* reaction Ti(CH3)2Cp2* + H* → Ti(CH3)Cp2* + CH4* on Al-terminated Al3Ti(110): harmonic transition-state theory on RPBE//rev-vdW-DF2 log10 of the forward rate constant in s⁻¹ (200 °C, per site at unit coverages) 0.6, log10 of the forward rate constant in s⁻¹ (300 °C, per site at unit coverages) 2.9, log10 of the forward rate constant in s⁻¹ (400 °C, per site at unit coverages) 4.5, log10 of the backward rate constant in s⁻¹ (300 °C, per site at unit coverages) -4.5
* gas-phase dissociative electron attachment e⁻ + ZrEtCl3 → ZrCl3 + C2H5⁻: B2GP-PLYP-D3(BJ)//ωB97X-D3(BJ) (remark: not checked against measurements) thermochemical threshold energy at 0 K 3.19 eV